RuCpEt(CO)2 adsorbed on amorphous SiO2 with 4.1 F per nm², adsorbed without dissociation, 0.69/nm²
functional: r2SCAN+rVV10
remark: one small patch, and a learned potential made the glass; the surface is metastable, as it has a lower form
minimum non-bonding separation of adsorbate H from surface O: 2.60 Å
largest change in Ru-C bond length on adsorption: -0.013 Å